DFT results

DFT-PBEsol predicts that Al3GaSi2O10 [Cm] has a bulk modulus K of 220 GPa.

r2SCAN+D3(BJ) predicts that Al2S3 [Cmc21] has a bulk modulus K of 46 GPa.

DFT-r2SCAN predicts that Co2 Fe1 Ni5 [Cmmm] has a bulk modulus K of 212 GPa.

DFT-PBEsol gives HfFeGe [P4/nmm] a bulk modulus K of 154 GPa.